DFT results

According to DFT (PBEsol), Al diffusion along the coincidence interface of Ru(0001) with Ta-terminated WC-type TaN(0001) (commensurate 16:13 interface supercell, rotated 13.9°, TaN strained 2.2%/2.2%) (remark: the same calculation in r2SCAN missed its lab check; an idealized interface) has an energy change on segregation from the lowest-energy site in bulk Ru (negative if energetically favourable) of -0.31 eV.